Q: What does PBE+D4 give for 3C-SiC (F-43m)?
A: The energy relative to the Cm structure is -881.0 meV/atom.

Task: estimate the r2SCAN result for chalcopyrite ZnGeAs2 (under biaxial strain of +4.5% in the (001) plane, other dimensions fixed).
Answer: energy relative to the unstrained cell 40.43 meV/atom and mean in-plane stress, positive in tension 5.721 GPa

Task: estimate the optB88-vdW result for PtTaTe4 (P2/m, no. 10).
Answer: volume 29.2 Å³ per atom

Task: estimate the LDA result for AsRuO3 (R3m, no. 160).
Answer: lattice constant a 5.532 Å, lattice constant c 7.057 Å, density 5.966 g/cm³, mean distance to the nearest neighbour 1.885 Å, shortest distance from Ru to its first shell of neighbours 1.977 Å and longest distance from Ru to its first shell of neighbours 2.038 Å